DFT results

We ran PET-MAD-S 1.6 (machine-learned potential) on MgPd6Sr in P4/mmm, no. 123 and found that its lowest ω_opt(Γ) (< 0 if imaginary) is 57.20 cm-1. When TaNb5As2P4 in Imm2 (-1% biaxial strain in the (001) plane) is calculated with r2SCAN, the lowest ω_opt(Γ) (< 0 if imaginary) is 62.51 cm-1.